Simulation summary

We ran DFT-PBEsol on tetragonal Ni₂CuAl₄ (space group I4/mmm) and found that its bulk modulus is 138 GPa.